Calculated properties

We ran r2SCAN meta-GGA on NiSi2 [I4/mmm] and found that its bulk modulus is 146 GPa.
We ran PET-OMat-S (machine-learned potential) on Cd2Be3S4Te [R3m] and found that its energy of formation is -0.59 eV per atom.
When ZrGeSi2O8 [C2/m] is calculated with rigid-ion Morse (force field) (remark: without LO-TO splitting), the top optical phonon is 993 cm⁻¹.
We ran r2SCAN meta-GGA on cotunnite (PbCl2) [Pnma] and found that its hole mass (harmonic mean over directions) is 1.936 m_e.
We ran DFT (PBEsol) on ThB12 [#225] (at a pressure of 10 GPa) and found that its volume is 8.0 Å³ per atom.
When Pr2TiAlO6 [#148] ([0001] axis strained uniaxially by +0.5%) is calculated with r2SCAN meta-GGA, the largest spin moment on one atom is 2.141 μB.
When rhombohedral BiFeO3 [R3c] (+3% biaxial strain in the (0001) plane) is calculated with DFT (PBE), the strain normal to the (0001) plane is -1.706 %.
When AlBP2 [#6] ([001] axis strained uniaxially by +1%) is calculated with CHGNet 0.3.0 (machine-learned potential), the energy relative to the unstrained cell is 0.510 meV/atom and the uniaxial stress, positive in tension is 0.917 GPa.
When TaMoCN [#25] is calculated with SCAN, the density of states within about 0.2 eV of the Fermi level is 0.108 states/eV per atom.
When Mo4Mn2C [Fd-3m] is calculated with DFT (PBE), the volume is 13.1 Å³ per atom.
When TiSiC2 [#186] (biaxially strained by +3% in the (0001) plane) is calculated with DFT (PBEsol), the mean electron mass is 0.42 electron masses.
When ordered Mg0.5Cd0.25Zn0.25O [#6] (biaxially strained by +0.8% in the (001) plane) is calculated with DFT (PBE), the volume is 13.4 Å³ per atom.